DFT results

BaCa2Bi2 (P-3m1)
functional: DFT-LDA
ΔE$_{f}$: -0.97 eV/atom